loss of H⁺ from [TeO2(OH)]⁻ to give [TeO3]²⁻ in aqueous solution / r2SCAN-D4/SMD//B3LYP-D4 with no outer waters and a literature proton hydration energy (remark: the same calculation in ωB97M-V/SMD missed its lab check; the method's mean absolute error on like measurements is 4.0 log units) / pKa at 25 °C 18.4
NbAl3 intermetallic (I4/mmm), D0₂₂, equal biaxial tensile strain within the (100) plane, zero stress along the plane normal / r²SCAN / strain energy (at 0.8% biaxial strain) 1.8 meV/atom / strain energy (at 2% biaxial strain) 10.8 meV/atom / strain energy (at 4% biaxial strain) 40.6 meV/atom / strain energy (at 6% biaxial strain) 86.3 meV/atom / strain energy (at 8% biaxial strain) 144.5 meV/atom
In2O3 (amorphous), O atom (bonded to 4 In at 2.12 to 2.23 Å) (the lower in coupling of 2 such), no defects, quench #7 / LAK on r2SCAN geometries (remark: such values missed their lab check; a learned potential made the glass) / quadrupole coupling C_Q of ¹⁷O -1.63 MHz
wurtzite GaN (P63mc), As on N's site next to Fe on Ga's site, charge 0, spin 5/2, about C3v symmetry, nucleus: Ga with 4 N at 1.93 to 1.97 Å, 2.89 Å from the atom with the most spin, mean of 3 alike / DD-PBE0 on HSE06 geometries (remark: the isotropic part lacks core polarization) / isotropic ⁶⁹Ga hyperfine coupling a 6.29 MHz / axial ⁶⁹Ga hyperfine coupling b (A∥ = a + 2b) 0.83 MHz
a-GaZnO (Ga:Zn = 1:1), O atom (bonded to 1 Ga and 3 Zn; 3.60 Å from the defect) at an O vacancy (charge 0; the missing O was bonded to 2 Ga and 1 Zn; nearest metals Ga at 1.2 Å, Ga at 1.7 Å, Zn at 2.7 Å, Ga at 3.1 Å and Zn at 3.3 Å) / r²SCAN (remark: not checked against measurements; a learned potential made the glass; with the core hole its sign may differ) / initial-state O 1s binding-energy shift (relative to its element's mean in the defect-free film) 0.19 eV / initial-state O 1s binding-energy shift (relative to the same atom without the defect) 0.12 eV
amorphous In-Ga oxide (In:Ga = 2:1), O atom (bonded to 2 In and 1 Ga; 2.79 Å from the defect) at interstitial H (charge -1; as a hydroxyl; nearest metals Ga at 2.3 Å, Ga at 2.4 Å, In at 2.6 Å, In at 2.8 Å and Ga at 3.0 Å) / r²SCAN (remark: such values missed their lab check; a learned potential made the glass; it may ionize in a larger cell; metals trap two of the electrons, and in HSE06 such forms are almost never as stable as charge +1; includes a lasting rearrangement of the glass) / quadrupole coupling C_Q of ¹⁷O 5.41 MHz / field-gradient asymmetry η 0.54
baddeleyite-type HfO2, F–Ti complex (F_O–Ti_Hf), charge -1, spin 1, on the O site with 3 Hf at a mean 2.08 Å, about C1 symmetry, nucleus: Ti with 6 O at 2.13 to 2.34 Å and 1 F at 2.22 Å, part of the defect and with the most spin / HSE (remark: transition-metal guests' couplings missed their lab check; much of the isotropic part may be the PAW potential's error; the orbital term is left out, and may be large) / principal ⁴⁷Ti hyperfine value (smallest in size) 36.2 MHz / principal ⁴⁷Ti hyperfine value (middle in size) 43.3 MHz / principal ⁴⁷Ti hyperfine value (largest in size) 48.2 MHz / core-polarization part of the isotropic ⁴⁷Ti hyperfine coupling 51.0 MHz
pseudomorphic Si0.5Ge0.5 layer on the Si(001) substrate, Si atom (bonded to 3 Si at 2.33 to 2.34 Å and 1 Ge at 2.38 Å; 2.6 Å from the defect's centre; 0.7 Å into the Si from the interface) at interstitial H (charge -1; 0.5 Å into the Si from the interface) in a stack / r2SCAN ΔSCF on HSE06 geometries (remark: atoms' shifts narrowly missed their lab check; one small model of the interface; the frozen core made Si's shifts 12% too large in test molecules) / core-level Si 2p binding-energy shift (relative to the same atom without the defect) -0.49 eV